First-principles data

* Ag1 Np1 Rb1 Te3 [Cmcm, no. 63]: r2SCAN+rVV10 electron effective mass 5.40 m0
* Br1 K2 N3 [P4/mbm, no. 127]: r2SCAN + spin-orbit coupling energy separation of the spin-split valence bands 0.00 meV, valence-band spin-splitting strength α$_v$ 0.00 eV Å, spin splitting of the conduction band 0.00 meV, coefficient α of the linear-in-k spin splitting in the conduction band 0.00 eV Å